Calculated properties

Formula; Space group; System; Theory; Remark; Result
trigonal Hf3Zr2SSe9; P3m1, #156; Sb atom occupying a Se lattice site (site 1 of 9), site fraction 1/36; r²SCAN+D3(BJ); -; energy of substitution 2.73 eV
hexagonal V4N2PAs; P-6m2, #187; -; HSEsol; -; calculated band gap 0.00 eV
Ta3Mo; Pmma; -; HSE06; -; mean density of states in a window of roughly ±0.4 eV centred on E_F 0.764 states/eV per atom
orthorhombic SrCu2Al3 intermetallic; Cmcm, #63; Ga atom occupying an Al lattice site (7-fold site), site fraction 1/12; r²SCAN; -; energy of substitution -0.09 eV
monoclinic Pb3Zn2S2Te3; Cm, #8; -; HISS+SOC; -; calculated smallest valence-to-conduction band gap at the same k-point 1.268 eV
tetragonal La2Ni2GeSi; P4mm, #99; -; rev-vdW-DF2; -; mean density of states in a window of roughly ±0.4 eV centred on E_F 0.847 states/eV per atom
tetragonal iron indium sulfide FeIn2S4 (101) surface; I-42m, #121; t_film = 9.9 Å; PBEsol; -; "avg. NN distance r_NN 2.290 Å; separation of the film's two opposite outermost atomic planes 8.739 Å; minimum distance between any two atoms 2.195 Å"
trigonal MnFe intermetallic; P-3m1, #164; (10-10) facet, t_film = 6.3 Å; PBEsol; doubtful; net spin moment 0.24 μB per atom
Ag5Cu; P-3m1; Pt substituting for Cu, 1 in 4; r²SCAN+rVV10; -; energy of substitution -0.55 eV
orthorhombic UO2Br; Cmcm, #63; nanosheet, 2-layer slab; rev-vdW-DF2+U; -; highest spin magnetic moment among all atomic sites 1.078 Bohr magnetons
cubic ScPdAuZn intermetallic; F-43m, #216; neutral antisite Pd on the Zn sublattice, supercell size: 32 atoms; HSE06; -; mean density of states in a window of roughly ±0.4 eV centred on E_F 0.393 states/eV per atom
trirutile Ta2VO6; -; S atom occupying an O lattice site (site 2 of 2), site fraction 1/24; PBEsol; "not the ground state; doubtful: the moment doesn't fit the electron count, so bands are partly filled on this k-mesh"; "total spin moment per cell 11.5 Bohr magnetons; highest spin magnetic moment among all atomic sites 1.955 Bohr magnetons"
orthorhombic Ag5RhCo6Al4 intermetallic; Fmm2, #42; -; HSE06; -; net spin moment 0.63 μB per atom
tetragonal yttrium scandium rhodium telluride YScRh2Te2; P-4m2, #115; -; mBEEF; -; volume 21.4 A^3/atom
hexagonal Zr3PtNi2Zn3 intermetallic; P-62m, #189; -; PBEsol; -; volume 15.8 A^3/atom
MoAl5; R-3c; -; OFR2; -; mean density of states in a window of roughly ±0.4 eV centred on E_F 0.259 states/eV per atom